trigonal SrLaIr2Ga2 (11-20) surface [P-3m1, no. 164], 8.6 Å film by r2SCAN+rVV10+SOC → electron work function 3.11 eV
rhombohedral Pd2Ni2Zn3 (10-11) surface [R-3m, no. 166], 7.0 Å film by r2SCAN+rVV10 → electron work function 4.31 eV
tetragonal ThAsS (1 0 0) surface [P4/nmm, no. 129], 6.0 Å film by r2SCAN → electron work function 3.40 eV
ZrInTe [I4/mmm], (100) surface, 6.0 Å film by GAM → electron work function 4.02 eV
tetragonal Ti5GaSb2 (1 0 1) surface [I4/mcm, no. 140], 9.2 Å film by r2SCAN → electron work function 3.82 eV
tetragonal La3Ti2N6 (1 0 1) surface [I4/mmm, no. 139], 7.7 Å film by r2SCAN+SOC → electron work function 4.07 eV
tetragonal W6Mo (0 0 1) surface [I4/mmm, no. 139], 11.0 Å film by MS-PBEl → electron work function 4.03 eV
HfFe4Ge2 [P42/mnm], (100) surface, 3.5 Å film by r2SCAN+rVV10 → electron work function 4.36 eV
W5Ag, thin film exposing the (010) face, about 14 Å thick ({100} on the underlying cubic axes), with Re for the outermost W by r2SCAN → electron work function 4.42 eV
WIr2Ga, thin film exposing the (110) face, about 10 Å thick, with Sn for the outermost Ga by vdW-DF2 → electron work function 4.71 eV
orthorhombic ordered W0.5Mo0.5 (0 1 0) surface [Amm2, no. 38], 6.7 Å film by PBEsol → electron work function 4.87 eV
rhombohedral Pt3Cu (10-10) surface [R-3m, no. 166], 4.7 Å film by N12 → electron work function 5.31 eV
Mg3Y3Pd2Au, thin film exposing the (10-10) face, about 13 Å thick (on the ordered crystal's own axes) by r2SCAN → electron work function 3.25 eV
monoclinic ordered Ga0.7Al0.3 (1 0 0) surface [C2/m, no. 12], 22.2 Å film by rev-vdW-DF2 → electron work function 4.31 eV
tetragonal Hf3Nb2C3N2 (0 0 1) surface [I4/mmm, no. 139], 11.3 Å film by PBEsol → electron work function 3.65 eV
Mg3Pr [Fm-3m], (110) surface, 5.2 Å film by PBEsol → electron work function 3.40 eV